Calculated properties

HSE06 run on Sr2GaSbP(010) surface [P21/m], 6.6 Å thick film finished: calculated band gap = 0.0 eV
PET-OMat-S (machine-learned potential) run on Si8C6SnGe [Pm] finished: largest normal-mode wavenumber at the simulation cell's Brillouin-zone center = 789.3 cm^-1